Simulation summary

Calculations on monoclinic Cu2GeSeS2 (#9) with the study of doping limits (r2SCAN, against HSE06's band edges) yield an n-type doping limit below the conduction band minimum of 0.18 eV, an EF − EV at the p-type doping limit of -0.43 eV and a min(n-type doping limit below CBM, p-type doping limit above VBM) of -0.43 eV. With the study of doping limits (r2SCAN, against HSE06's band edges), we obtain for triclinic Hf3TiO8 (#2) an n-type doping limit below the conduction band minimum of -0.13 eV and an EF − EV at the p-type doping limit of 1.04 eV. With the study of doping limits (r2SCAN+rVV10, against HSE06's band edges), we obtain for K2S3 (Cmc21) an n-type doping limit below the conduction band minimum of 0.50 eV and an EF − EV at the p-type doping limit of -0.37 eV. With the study of doping limits (r2SCAN+rVV10, against HSE06's band edges), we obtain for β-PbO an n-type doping limit below the conduction band minimum of -0.04 eV and an EF − EV at the p-type doping limit of 0.67 eV. With the study of doping limits (r2SCAN+rVV10, against HSE06's band edges), we obtain for trigonal Sr2Bi2Te5 (#164) an n-type doping limit below the conduction band minimum of 0.21 eV and an EF − EV at the p-type doping limit of 0.26 eV. With the study of doping limits (r2SCAN, against HSE06's band edges), we obtain for monoclinic GaAl2P3 (#9) an n-type doping limit below the conduction band minimum of -0.58 eV, an EF − EV at the p-type doping limit of -0.19 eV and a larger of the n-type and p-type doping limits of -0.19 eV. Calculations on tetragonal Ga2SiTe (#122) with the study of doping limits (r2SCAN, against HSE06's band edges) yield an n-type doping limit below the conduction band minimum of 0.50 eV, an EF − EV at the p-type doping limit of 0.06 eV and a min(n-type doping limit below CBM, p-type doping limit above VBM) of 0.06 eV. With the study of doping limits (r2SCAN, against HSE06's band edges), we obtain for tetragonal SrZnAsF (#129) an n-type doping limit below the conduction band minimum of 0.26 eV, an EF − EV at the p-type doping limit of -0.77 eV and a min(n-type doping limit below CBM, p-type doping limit above VBM) of -0.77 eV. Calculations on orthorhombic Cs2O2 (#71) with the study of doping limits (r2SCAN+rVV10, against HSE06's band edges) yield an n-type doping limit below the conduction band minimum of 1.06 eV and an EF − EV at the p-type doping limit of -0.31 eV. Calculations on triclinic BaGa2SiS6 (#1) with the study of doping limits (r2SCAN, against HSE06's band edges) yield an n-type doping limit below the conduction band minimum of 1.12 eV, an EF − EV at the p-type doping limit of 1.18 eV and a larger of the n-type and p-type doping limits of 1.18 eV. Calculations on Al2Te4O11 (P21/c) with the study of doping limits (r2SCAN, against HSE06's band edges) yield an n-type doping limit below the conduction band minimum of 0.79 eV. Calculations on rhombohedral CaHfN2 (#166) with the study of doping limits (r2SCAN, against HSE06's band edges) yield an n-type doping limit below the conduction band minimum of -1.34 eV, an EF − EV at the p-type doping limit of 0.42 eV and a larger of the n-type and p-type doping limits of 0.42 eV. With the study of doping limits (r2SCAN+rVV10, against HSE06's band edges), we obtain for tetragonal Al2GeSe (#122) an n-type doping limit below the conduction band minimum of 0.24 eV, an EF − EV at the p-type doping limit of 0.36 eV and a larger of the n-type and p-type doping limits of 0.36 eV. With the study of doping limits (r2SCAN+rVV10, against HSE06's band edges), we obtain for lisiguangite (BiCuPtS3) an n-type doping limit below the conduction band minimum of -0.15 eV. With the study of doping limits (r2SCAN, against HSE06's band edges), we obtain for tetragonal Ag2CdSiTe4 (#121) an n-type doping limit below the conduction band minimum of 0.594 eV and an EF − EV at the p-type doping limit of 0.07 eV. Calculations on monoclinic Sr2ZnAsN (#11) with the study of doping limits (r2SCAN, against HSE06's band edges) yield an n-type doping limit below the conduction band minimum of -0.089 eV and an EF − EV at the p-type doping limit of -0.10 eV.